r²SCAN+rVV10 predicts that SiHMe3 adsorbed on fluorinated β-Ga2O3(010), with 2.9 terminal F and 8.7 bridging F per nm² (coverage 0.73 per nm², intact) (remark: the surface is metastable, as it has a lower form; at best metastable, as a reacted form is lower in r2SCAN+rVV10) has a shortest H-Ga bond length between adsorbate and surface of 1.71 Å, a maximum adsorption-induced Si–H bond length change of 0.086 Å and a maximum adsorption-induced Si–C bond length change of -0.021 Å.